RPBE run on scandium trialuminide in Pm-3m, cubic, L1_2 structure, uniaxial tension along [210], all other stress components relaxed finished: tensile stress (true) at 1% extension = 1.60 GPa, tensile stress (true) at 2.5% extension = 3.72 GPa, tensile stress (true) at 5% extension = 6.34 GPa, tensile stress (true) at 7.5% extension = 7.48 GPa, tensile stress (true) at 10% extension = 8.54 GPa, tensile stress (true) at 12.5% extension = 9.31 GPa
RPBE run on trinickel silicide in Pm-3m, cubic, L1_2 structure, uniaxial tension along [100], all other stress components relaxed finished: tensile stress (true) at 1% extension = 2.01 GPa, tensile stress (true) at 2.5% extension = 5.04 GPa
PBEsol run on nickel monogermanide in Pnma, orthorhombic, structure type MnP, lattice parameters b < a < c, [010] tensile test under uniaxial stress conditions finished: tensile stress (true) at 1% extension = 1.07 GPa, tensile stress (true) at 2.5% extension = 2.61 GPa, tensile stress (true) at 5% extension = 5.10 GPa, tensile stress (true) at 7.5% extension = 7.79 GPa, tensile stress (true) at 10% extension = 10.0 GPa, tensile stress (true) at 12.5% extension = 11.8 GPa
PBEsol run on beryllium in P6_3/mmc, hexagonal, under uniaxial tension along [0001], all other stress components relaxed finished: tensile stress (true) at 1% extension = 3.76 GPa, tensile stress (true) at 2.5% extension = 9.14 GPa, tensile stress (true) at 5% extension = 16.8 GPa, tensile stress (true) at 7.5% extension = 20.6 GPa, tensile stress (true) at 10% extension = 22.5 GPa, tensile stress (true) at 12.5% extension = 23.5 GPa
PBEsol run on cobalt metal in Fm-3m, cubic, under uniaxial tension along [111], all other stress components relaxed (remark: past the first instability in PBEsol) finished: tensile stress (true) at 12.5% extension = 33.5 GPa, tensile stress (true) at 15% extension = 36.8 GPa, tensile stress (true) at 17.5% extension = 38.9 GPa, tensile stress (true) at 20% extension = 40.2 GPa, tensile stress (true) at 22.5% extension = 41.0 GPa, tensile stress (true) at 25% extension = 41.2 GPa
RPBE run on elemental ruthenium in P6_3/mmc, hexagonal, ordered substitutional alloy with V occupying 1/16 of the Ru sites, Ru15V (P-6m2), uncharged cell, stretched in the [0001] direction with all other strains free to relax finished: tensile stress (true) at 11.2% extension = 37.4 GPa, tensile stress (true) at 12.5% extension = 36.6 GPa, tensile stress (true) at 15% extension = 34.9 GPa
PBEsol run on yttrium sesquioxide in Ia-3, cubic, bixbyite-type, [100] tensile loading, all other stress components relaxed (remark: past the first instability in r2SCAN) finished: tensile stress (true) at 20% extension = 36.3 GPa, tensile stress (true) at 21.9% extension = 38.7 GPa
PBEsol run on Cu in Fm-3m, ordered alloy with Ca on 1 of 16 Cu sites, neutral Cu15Ca cell of symmetry Im-3m, in tension along [110], other stresses relaxed finished: tensile stress (true) at 7.5% extension = 3.28 GPa, tensile stress (true) at 10% extension = 2.65 GPa